First-principles data

InSb (space group F-43m) doped with 2.3×10²⁰ cm⁻³ Cd occupying 1.56% of the In sublattice, periodic impurity array (q = 0), undoped r2SCAN+rVV10 latt. params., w/o SOC; TASK on r2SCAN geometries (remark: not checked against measurements); rms hole–impurity matrix element times supercell volume at momentum transfer 0.42 Å⁻¹, 0.18 eV from the band edge 57 eV Å³
Si3Ge (P-4m2) with B on 0.521% of the Si sites (1.9×10²⁰ cm⁻³), ordered alloy, periodic array of neutral dopants, site beside 4 Si, at the undoped r2SCAN lattice, site symmetry -42m, no spin-orbit coupling; r2SCAN (remark: not checked against measurements; another form is close in energy, and other methods may prefer it); rms hole–impurity matrix element times supercell volume at momentum transfer 0.40 Å⁻¹, 0.08 eV from the band edge 90 eV Å³
γ-InSe (R3m) with 3.12 % of the In atoms substituted by Cd, i.e. 5.3×10²⁰ Cd per cm³, bulk layered crystal, periodic neutral dopants, site beside 3 Se and 1 In (lower half of its layer, along z), undoped r2SCAN+rVV10 lattice, site symmetry 3m, no SOC; LAK on r2SCAN+rVV10 geometries (remark: not checked against measurements; another form is close in energy, and other methods may prefer it); rms hole–impurity matrix element times supercell volume at momentum transfer 0.52 Å⁻¹, 0.36 eV from the band edge 130 eV Å³
F-43m AlP with [Cd_Al] = 1.5×10²¹ cm⁻³ (6.25% of Al sites), non-SOC calculation, ordered array of neutral impurities, host at its undoped r2SCAN lattice constants; HSE06 on r2SCAN geometries (remark: not checked against measurements); rms hole–impurity matrix element times supercell volume at momentum transfer 0.81 Å⁻¹, 0.16 eV from the band edge 120 eV Å³
CdTe (space group F-43m) doped with 4.5×10²⁰ cm⁻³ Li occupying 3.12% of the Cd sublattice, periodic impurity array (q = 0), undoped r2SCAN+rVV10 latt. params., w/o SOC; HSE06 on r2SCAN geometries (remark: not checked against measurements); rms hole–impurity matrix element times supercell volume at momentum transfer 0.48 Å⁻¹, 0.18 eV from the band edge 19 eV Å³
heavily beryllium-doped InAlP2 (P-4m2) with 12.5% aluminum-site substitution (1.4×10²¹ cm⁻³), neutral dopants arranged periodically in an ordered alloy, fixed undoped r2SCAN cell, without spin-orbit interaction; LAK on r2SCAN geometries (remark: not checked against measurements); rms hole–impurity matrix element times supercell volume at momentum transfer 0.78 Å⁻¹, 0.21 eV from the band edge 32 eV Å³
AlSb (space group F-43m) doped with 5.4×10²⁰ cm⁻³ Be occupying 3.12% of the Al sublattice, periodic impurity array (q = 0), undoped r2SCAN+rVV10 latt. params., w/o SOC; LAK on r2SCAN geometries (remark: not checked against measurements); rms hole–impurity matrix element times supercell volume at momentum transfer 0.51 Å⁻¹, 0.21 eV from the band edge 33 eV Å³